DFT results

Interstitial Ar in 3C-SiC (F-43m) was studied in DFT (r2SCAN), where its Bader charge on Ar for defect charge state q = +2 equals -0.12 e, its Bader charge on Ar for defect charge state q = +1 equals -0.11 e and its Bader charge on Ar for defect charge state q = 0 equals -0.11 e.
Within DFT (r2SCAN), an interstitial Ar atom in wurtzite aluminum nitride (No. 186) is found to have a Bader charge on Ar for defect charge state q = +2 of -0.19 e, a Bader charge on Ar for defect charge state q = +1 of -0.13 e and a Bader charge on Ar for defect charge state q = 0 of -0.20 e.